{"compound": "amorphous InGaZnO4 (cooled at 270 K/ps)", "system": "In atom (with a share of the trapped electrons; neighbours O at 2.16, 2.18, 2.18 and 2.25 Å; nearest metal In at 2.89 Å; 2.48 Å from the defect) at an O vacancy holding one H (charge -1; as H on metal; the missing O was bonded to 1 In and 2 Ga; nearest metals Ga at 1.7 Å, Ga at 1.8 Å, In at 2.5 Å, Ga at 3.4 Å and Zn at 3.4 Å)", "method": "r²SCAN", "remark": "not checked against measurements; a learned potential made the glass; metals trap two of the electrons, and in HSE06 such forms are almost never as stable as charge +1; includes a lasting rearrangement of the glass; without the cell's charged background, about 0.2 eV higher per unit of positive charge; with the core hole its sign may differ", "initial-state ΔBE(In 1s) vs. the In mean in the defect-free film [eV]": 0.78, "In 1s binding energy shift without final-state effects, relative to the same atom in the absence of the defect [eV]": 0.49}
{"compound": "TiO2 (rutile phase, 8-f.u. supercell, 1 Ti replaced with Si)", "system": "pseudomorphic (110) layer on IrO2, Cm symmetry", "method": "r2SCAN+rVV10", "remark": "not checked against measurements; for one orientation of the dopants", "⟨Ti–X⟩ bond length [Å]": 1.928, "minimum Ti bond distance d_min [Å]": 1.778, "effective number of neighbours coordinating titanium": 4.9, "Δr_max(Ti) from the ideal site [Å]": 0.29, "⟨Si–X⟩ bond length [Å]": 1.765, "minimum Si bond distance d_min [Å]": 1.700}
{"compound": "interstitial C solute at the [001] Σ5 (310) symmetric tilt grain boundary in C1 NiSi2", "system": "solute coverage of one atom per 0.92 nm²", "method": "r²SCAN", "remark": "not checked against measurements; the fracture surfaces are metastable; the cut leaves faces that lie above the crystal's plain ones", "Rice-Wang change in cleavage work per impurity atom (negative when embrittling), impurity at its minimum-energy site on either cleaved surface [eV]": -0.24, "segregation-induced change in ideal work of fracture per unit area, solute at its most stable site on either fracture surface [J/m²]": -0.04, "solute segregation energy to the free surface of NiSi2, interstitial bulk reference, most favourable site on either fracture surface (negative favours segregation) [eV]": -2.59}
{"compound": "bimolecular gas-phase addition step HCl + CrO2Cl2 → CrO(OH)Cl3", "method": "ωB97X-D3(BJ)", "Hirshfeld charge at the Cr center of the product [e]": 0.66}
{"compound": "ClO2⁺ + O + 2e⁻ channel in electron ionization of gaseous ClO3", "method": "B2GP-PLYP-D3(BJ)//ωB97X-D3(BJ)", "remark": "not checked against measurements", "thermochemical threshold at 0 K [eV]": 11.83}
{"compound": "surface-bound Mo(CO)4 on silicon-terminated Mo5Si3(110)", "method": "optB88-vdW//rev-vdW-DF2", "remark": "the same calculation in rev-vdW-DF2 missed its lab check", "E_form using solid Mo and CH4, H2O and H2 gases as references [eV]": 5.38}
{"compound": "amorphous In-Ga-Zn oxide (In:Ga:Zn = 5:1:6)", "system": "Zn atom (bonded to 4 O; 3.68 Å from the defect) at an O vacancy (charge +2; the missing O was bonded to 4 In; nearest metals In at 1.8 Å, In at 2.2 Å, In at 2.2 Å, In at 2.8 Å and In at 3.6 Å)", "method": "r²SCAN", "remark": "such values missed their lab check; a learned potential made the glass; includes a lasting rearrangement of the glass", "nuclear quadrupole coupling constant C_Q of ⁶⁷Zn [MHz]": 21.9, "η_Q": 0.82}
{"compound": "amorphous HfO2 on amorphous SiO2", "system": "Si atom (bonded to 3 O at 1.73 to 1.74 Å; 1.8 Å from the defect's centre; 3.2 Å into the amorphous SiO2 from the interface) at an O vacancy (charge -2; 3.1 Å into the amorphous SiO2 from the interface) in a stack", "method": "PBEsol ΔSCF on HSE06 geometries", "remark": "atoms' shifts narrowly missed their lab check; one small model of the interface; the frozen core made Si's shifts 12% too large in test molecules", "final-state shift ΔE_FS(Si 2p) vs. the mean line inside a-SiO2 without the defect [eV]": -0.78}
{"compound": "wurtzite AlN with Sr on 25% of the cation sites and Hf on 25% of the cation sites", "system": "stress-free, one quasi-random Al24Sr12Hf12N48 cell", "method": "r2SCAN+rVV10", "crystal volume per cation-sublattice site [Å³]": 27.13, "c/a": 1.524, "mean wurtzite u value": 0.3964}
{"compound": "SiH4/monoclinic WO3(001) adsorption system, bare surface", "system": "molecular adsorption, coverage 0.92 nm⁻²", "method": "r2SCAN+rVV10", "remark": "at best metastable, as a reacted form is lower in r2SCAN+rVV10", "length of the shortest adsorbate-to-surface H-W bond [Å]": 2.26, "largest change in Si-H bond length on adsorption [Å]": 0.025}
{"compound": "bare anatase TiO2(101)", "system": "ordered monolayer of the alcohol C8H18O (R-OH → RO* + H*, R = octyl, H* on a surface anion), 3.45 molecules per nm², 2 per cell", "method": "BEEF-vdW on rev-vdW-DF2 geometries", "remark": "not checked against measurements; protons moved, so the layer isn't quite the equation's product", "energy change per molecule on reaction of the gas with the uncoated surface (negative if energy is released) [eV]": -1.14}
{"compound": "CoCp2 adsorbed on α-cristobalite SiO2(101) with 4.9 Si-CH3 per nm²", "system": "molecular adsorption, coverage 0.61 nm⁻²", "method": "r2SCAN+rVV10", "remark": "not checked against measurements", "E_ads (negative for stable adsorption) [eV]": -0.53}
{"compound": "breakup of surface-bound TiNI into an adsorbed TiN fragment and one iodine adatom on the nitrogen/titanium-terminated (100) face of TiN", "method": "r2SCAN+rVV10//rev-vdW-DF2", "remark": "this method puts whole depositions too far uphill", "energy change of the surface reaction, each species adsorbed on its own [eV]": 1.12}
{"compound": "amorphous In-Ga-O with In:Ga = 1:1", "system": "In atom (with a share of the trapped electrons; neighbours O at 2.07, 2.13, 2.20 and 2.22 Å; nearest metal Ga at 2.99 Å; 1.97 Å from the defect) at an O vacancy (charge 0; the missing O was bonded to 3 In; nearest metals In at 1.8 Å, In at 2.0 Å, In at 2.0 Å, Ga at 3.2 Å and In at 3.6 Å)", "method": "HSE06 ΔSCF on r2SCAN geometries", "remark": "not checked against measurements; a learned potential made the glass", "ΔBE(In 3d) relative to the In mean in the defect-free film [eV]": 0.18}
{"compound": "reaction chain-C6* → CCCCC* + C* on Al/Ni-terminated NiAl(110)", "system": "chain-C6: a chain of bare carbon atoms", "method": "RPBE//rev-vdW-DF2", "forward activation barrier from the adsorbed reactant [eV]": 1.62}
{"compound": "gas-phase dissociative electron attachment e⁻ + AlMeBr2 → AlMeBr + Br⁻", "method": "CCSD(T)//ωB97X-D3(BJ)", "remark": "not checked against measurements", "thermochemical threshold at 0 K [eV]": 1.11}